Computed values

| compound | space group | functional | result |
|---|---|---|---|
| In4Sb2S9 | P-3c1 | r2SCAN | calculated least direct gap slope with log volume 0.58 eV; hydrostatic bulk modulus 76.3 GPa |
| CsGdZnTe3 | Cmcm | r²SCAN+rVV10 | calculated least direct gap slope with log volume 0.89 eV; log moment slope with log volume 0.01; hydrostatic bulk modulus 21.0 GPa |
| WMo2S6 | P3m1 | r²SCAN+rVV10 | calculated least direct gap slope with log volume -1.24 eV; hydrostatic bulk modulus 36.1 GPa |
| C12H12CuN10O6 | P-1 | r²SCAN+rVV10 | calculated least direct gap slope with log volume 0.64 eV; hydrostatic bulk modulus 16.5 GPa |
| TlInP2Se6 | P-1 | r²SCAN+rVV10 | calculated least direct gap slope with log volume 0.86 eV; hydrostatic bulk modulus 20.4 GPa |
| NaZn(SO4)F | C2/c | r2SCAN | calculated least direct gap slope with log volume -5.93 eV; hydrostatic bulk modulus 68.9 GPa |
| La3As5O12 | I-43m | r2SCAN | calculated least direct gap slope with log volume -1.64 eV; hydrostatic bulk modulus 61.9 GPa |
| HgPdP2O7 | C2/c | r2SCAN | calculated least direct gap slope with log volume -1.11 eV; hydrostatic bulk modulus 30.9 GPa |
| La2ScTiO6 | P2_1/c | r²SCAN+U | calculated least direct gap slope with log volume 5.67 eV; log moment slope with log volume 0.15; hydrostatic bulk modulus 166 GPa |
| AgZnPO4 | P2_1/c | r2SCAN | calculated least direct gap slope with log volume 1.35 eV; hydrostatic bulk modulus 67.2 GPa |
| Pd2As2O7 | C2/m | r2SCAN | calculated least direct gap slope with log volume -1.38 eV; hydrostatic bulk modulus 35.5 GPa |
| GeSi | Pmma | r2SCAN | calculated least direct gap slope with log volume 1.25 eV; hydrostatic bulk modulus 84.5 GPa |
| SrIn2As2O7 | R32 | r2SCAN | calculated least direct gap slope with log volume -2.50 eV; hydrostatic bulk modulus 51.4 GPa |
| BaMn3(CO3)4 | R32 | r²SCAN+U | calculated least direct gap slope with log volume 3.00 eV; log moment slope with log volume 0.04; hydrostatic bulk modulus 88.7 GPa |
| C8H9NO4S | P-1 | r²SCAN+rVV10 | calculated least direct gap slope with log volume -0.06 eV; hydrostatic bulk modulus 11.4 GPa |
| SrVH2O | I4/mcm | r2SCAN | calculated least direct gap slope with log volume 1.71 eV; log moment slope with log volume 0.25; hydrostatic bulk modulus 97.9 GPa |
| NaVO(AsO4) | P2_1/c | r²SCAN+U | calculated least direct gap slope with log volume 3.17 eV; log moment slope with log volume 0.28; hydrostatic bulk modulus 83.9 GPa |
| C8H6ClN3O2S4 | P-1 | r²SCAN+rVV10 | calculated least direct gap slope with log volume 1.58 eV; hydrostatic bulk modulus 11.5 GPa |
| LaYTeO6 | P-31c | r2SCAN | calculated least direct gap slope with log volume -3.65 eV; hydrostatic bulk modulus 115 GPa |
| P4ON6 | Pnnm | r2SCAN | calculated least direct gap slope with log volume -6.33 eV; hydrostatic bulk modulus 159 GPa |
| LaZn3As3 | R-3 | r2SCAN | calculated least direct gap slope with log volume -3.12 eV; hydrostatic bulk modulus 63.1 GPa |
| Ba2Mg(BO3)2 | R-3m | r2SCAN | calculated least direct gap slope with log volume -8.11 eV; hydrostatic bulk modulus 88.6 GPa |
| C2H10GaN | C2/c | r²SCAN+rVV10 | calculated least direct gap slope with log volume 0.78 eV; hydrostatic bulk modulus 8.3 GPa |
| MnP2O6 | C2/c | r²SCAN+U | calculated least direct gap slope with log volume 0.44 eV; log moment slope with log volume 0.02; hydrostatic bulk modulus 75.4 GPa |